## cubic SiC (carborundum) in F4̄3m, no. 216, P_C at the Si core of the 90° Shockley partial dislocation, Burgers vector 1/6⟨112⟩, line along ⟨110⟩, glide plane (111), core structure: glide set, with the double-period reconstruction, one defect per 12.3 Å of line
HSE06 on r2SCAN geometries results
remark: the same calculation in r2SCAN missed its lab check in Si
binding energy to the dislocation (positive = attractive) at a Fermi level 0.64 eV above the VBM: 1.58 eV
binding energy to the dislocation (positive = attractive) at a Fermi level 2.23 eV above the VBM: 1.58 eV